Simulation summary

Within r2SCAN+rVV10, orthorhombic BiGaO3 (Pcca, #54) is found to have a mass density of 7.91 g/cc, an energy relative to competing phases of 16 meV per atom and a cohesive energy of the solid of 4.53 eV/atom.